Calculated properties

* ReCr2BaO6 (P6322, #182): GGA-PBEsol PBEsol-calculated μ_0M_s 0.00 T
* OsFe2MnTaGe (Cmc21, #36): GGA-PBEsol PBEsol-calculated μ_0M_s 1.03 T
* OsCr2CsO6 (P6322, #182): GGA-PBEsol PBEsol-calculated μ_0M_s 0.00 T